First-principles data

Calculations on K2NaMoO3F3 (R3) (gap: G0W0) with the Bethe-Salpeter equation (on r2SCAN's bands) yield a lowest singlet exciton binding energy from the Bethe–Salpeter equation of 3.267 eV, an E(first bright exciton) − E(S_1) of 1486 meV, an offset above S_1 of the lowest singlet exciton that is not optically dark of 255 meV, a total oscillator strength of the first bright excitonic transition of 0.44 per nm³, an oscillator strength of the first bright exciton along its strongest polarization direction of 0.7 per nm³ and a singlet–triplet energy gap ΔE_ST of 517.5 meV.
With Boltzmann equation in PET-MAD, on a structure that the potential relaxed and DFT didn't, we obtain for KGaSnSi4P2 (P3m1) (temperature: 300) a relative weight of the Wigner coherence term in κ_lat at 300 K (BTE with an ML interatomic potential) of 0.58 %, a MLIP-BTE ratio of four-phonon to total scattering for heat-conducting modes at T = 300 K of 9.7 %, a phonon MFP at 50% of cumulative κ_L at 300 K from the Boltzmann transport equation with an MLIP of 38.8 nm, a lattice contribution to the a-axis thermal conductivity at 300 K (MLFF + BTE) of 17.11 W m-1 K-1, a lattice thermal conductivity κ_b at 300 K from BTE calculations with an ML potential of 17.11 W m-1 K-1 and a lattice thermal conductivity κ_L in the c direction at 300 K from the phonon BTE with a machine learning interatomic potential of 2.22 W m-1 K-1.
Calculations on the copper palladium oxide CuPd3O4 (Pnnm) with r2SCAN+rVV10 yield a formation enthalpy of -0.68 eV atom⁻¹.
With r2SCAN+rVV10, we obtain for Al2(CN2)3 (R-3c) a volumetric mass density of 2.50 g/cm³, a signed distance to the hull of all other phases (positive above) of 59 meV per atom and a cohesive energy (E_coh) of 5.97 eV atom⁻¹.
With G0W0 from r2SCAN, we obtain for the indium niobium sulfide InNbS2 (P-6m2) a G0W0/r2SCAN relative band narrowing at E_F of 2 %, an occupied band width W_occ (G0W0 starting from r²SCAN) of 8.20 eV and a G_0W_0(r²SCAN) QP spectral weight Z at the Fermi energy of 0.71.
With r2SCAN, we obtain for La3Ti2Ge4N11 (P4_2bc) a volume of 14.6 A^3/atom.
Calculations on NaSbSe2 (P3_112) (carriers: both) with HSE06 with spin-orbit coupling where it matters, at 300 K yield a density of states effective mass for electrons m_de with the HSE06 hybrid functional of 0.78 m₀ and a HSE06 hole DOS mass of 3.43 m₀.
With HSE06, we obtain for BeSi4O9 (Cccm) a theoretical band gap of 6.89 eV.